YbH2O2Cl in P21/m, (010) surface, 7.0 Å film by SOGGA (remark: 4f levels left out) → calculated band gap 4.52 eV